A Ga atom (bonded to 4 O; 3.80 Å from the defect) at interstitial H (charge -1; as a hydroxyl; nearest metals Zn at 2.6 Å, In at 2.6 Å, In at 2.7 Å, Ga at 3.0 Å and In at 3.4 Å) in melt-quenched amorphous InGaZnO4 (quench rate 270 K/ps) was studied in HSE06 on r2SCAN geometries (remark: such values missed their lab check; a learned potential made the glass; metals trap two of the electrons, and in HSE06 such forms are almost never as stable as charge +1), where its quadrupole interaction constant C_Q of the ⁷¹Ga nucleus equals -16.1 MHz.